1. Ti4NbN4 (I4/m): r2SCAN shear strain at the peak stress 30 %, ideal shear strength of the (001) planes along a 29.1 GPa
2. Ni2GaAl3O8 (C2221): r2SCAN shear strain at the peak stress 22 %, ideal shear strength of the (001) planes along a 28.9 GPa
3. Sc₂WCoOs₄B₂ (P4/mmm): r2SCAN shear strain at the peak stress 9 %, ideal shear strength of the (001) planes along a 2.1 GPa
4. AlB2-type zirconium boride: r2SCAN shear strain at the peak stress 30 %, ideal shear strength of the (001) planes along a 42.3 GPa
5. Co2O3 (Pbcn): r2SCAN shear strain at the peak stress 20 %, ideal shear strength of the (001) planes along a 22.5 GPa
6. Ti₃CdC₂ (R-3m): r2SCAN shear strain at the peak stress 10 %, ideal shear strength of the (001) planes along a 3.9 GPa
7. tetragonal Ruddlesden–Popper La-4310: r2SCAN shear strain at the peak stress 18 %, ideal shear strength of the (001) planes along a 13.0 GPa